Calculated properties

When intermetallic CaLaZn2Ga2 (space group No. 164) is calculated with r2SCAN, the ⟨V_Bader⟩(Ca) is 14.2 Å^3, the ⟨V_Bader⟩(La) is 23.7 Å^3, the ⟨V_Bader⟩(Zn) is 21.8 Å^3 and the ⟨V_Bader⟩(Ga) is 26.1 Å^3.